Calculated properties

With r²SCAN0, we obtain for O₆Pb₂SnTi in Pmm2, orthorhombic ((010) in-plane biaxial strain of +0.5%) a calculated smallest direct gap of 4.136 eV.
Calculations on Ge₃Si₅Ti₃W in P2, monoclinic with PET-OMAD-S (machine-learned potential) (remark: without LO-TO splitting) yield a highest zone-center phonon frequency of 403 cm-1.